First-principles data

## freestanding (110)-oriented monoclinic Hf0.5Zr0.5O2 (P21/c) thin film with a thickness of 8 cation layers, Hf and Zr occupying alternate planes, O adatoms in a peroxide configuration, 1 per side per 38 Å² surface cell
one-shot HSE06 on r²SCAN+rVV10 orbitals and geometries results
remark: not checked against measurements
specific surface energy (mean of both faces, relative to the crystal and free O2 at 0 K): 1.60 J m⁻²
total energy referenced to the bulk monoclinic (P21/c) crystal and isolated O2 molecules at T = 0 K: 477.8 meV per cation
bulk energy of the parent phase with respect to monoclinic P21/c bulk: 0.1 meV per cation
reaction energy per O added to the bare film as a peroxide from O2 (negative if favourable): 0.381 eV
ionisation energy minus that of the adsorbate-free film (taken from the bulk valence band edge, mean of both sides): 0.47 eV